DFT results

Formula; Case; Method; Remark; Result
am-InGaZnO₄ with a surface OH concentration of 6.9 per nm²; "surface Ga atom (bonded to 4 O, and to N of the adsorbate; 0.9 Å below the adsorbate-free surface's top heavy atom; one of 2 alike) beside intact adsorbed Sn(NMe2)4, coverage 0.86 per nm²"; r2SCAN+rVV10; "one small patch, and a learned potential made the glass; the surface is metastable, as it has a lower form; at best metastable, as a reacted form is lower"; "shortest bond length Ga-O 1.84 Å; longest bond length Ga-O 1.98 Å; bond length Ga-N (to the adsorbate) 2.05 Å"
amorphous SiO2 with 4.1 OH per nm²; "etch step (*O)2SiF2 + NH3(g) → (*O)SiF2(NH2) + *OH (NH3 breaking the Si-O back bond; once the site has reacted with 1 HF), at the Si that starts bonded to F at 1.57, F at 1.58, O at 1.59 and O at 1.61 Å, whose 1.59 Å bond breaks, 1.45 nm² cell"; r2SCAN+rVV10; "one patch of a glass that a learned potential made; one site of one small amorphous model; other bonds change too; the saddle covers only part of the step; the surface is metastable, as it has a lower form; charges from the smooth valence density"; "Bader charge of the reacting Si atom at the transition state 3.24 e; Bader charge of the reacting O atom at the transition state -1.53 e; Bader charge of the reacting N atom at the transition state -1.60 e; Bader charge of the reacting H atom at the transition state 0.55 e"
hydroxylated monoclinic HfO2(-111), with 2.3 terminal OH and 2.3 bridging OH per nm²; band of the O-H stretch of hydrogen-bonded OH bonded to two Hf (one mode per cell) at the reacting site after the step O-H* + SiMe3(NMe2) → O-SiMe3* + HNMe2, 1.3 nm² cell; PBEsol; "such values missed their lab check in r2SCAN+rVV10; the product may have lower forms"; harmonic wavenumber 2844 cm-1
MoO2I2 adsorbed on Mo(321) precovered with 5.4 Al per nm²; 1.11 nm² cell; rev-vdW-DF2; it may split as it lands; "shortest bond from adsorbate Mo to surface Mo 2.57 Å; shortest bond from adsorbate Mo to surface Al 2.78 Å; shortest bond from adsorbate I to surface Mo 2.82 Å; shortest bond from adsorbate O to surface Al 1.83 Å; shortest bond from adsorbate O to surface Mo 2.40 Å; longest Mo-I bond length within the adsorbate 2.84 Å"
reaction HI* + F* → HF* + I* on Ru(0001) precovered with 11.8 O per nm²; 1.02 nm² cell; harmonic transition-state theory on rev-vdW-DF2; "this method missed its lab check on clean surfaces' barriers; the barrier may be too low, as DFT didn't follow the whole path; DFT didn't follow the whole path"; "log10 of the forward rate constant in s⁻¹ (200 °C, per site at unit coverages) 6.4; log10 of the forward rate constant in s⁻¹ (300 °C, per site at unit coverages) 7.5; log10 of the forward rate constant in s⁻¹ (400 °C, per site at unit coverages) 8.2; log10 of the backward rate constant in s⁻¹ (300 °C, per site at unit coverages) -3.5"
amorphous In₂O₃ (a-In₂O₃); "O atom (bonded to 4 In; 3.13 Å from the defect) at interstitial H (charge +1; as a hydroxyl; nearest metals In at 2.5 Å, In at 2.5 Å, In at 2.7 Å, In at 2.8 Å and In at 2.9 Å)"; HSE06 on r2SCAN geometries; "such values missed their lab check; a learned potential made the glass; the sign means little, as η is near 1"; quadrupole coupling C_Q of ¹⁷O 2.07 MHz
isolated C⁰–N⁰ atom pair; lowest electronic state found, relative to the separate atoms; scalar-relativistic MP2; not checked against measurements; "interaction energy (0.05 Å apart) 8781.4 eV; interaction energy (0.07 Å apart) 5636.1 eV; interaction energy (0.1 Å apart) 3402.4 eV; interaction energy (0.125 Å apart) 2412.3 eV; interaction energy (0.15 Å apart) 1779.2 eV; interaction energy (0.2 Å apart) 1044.4 eV"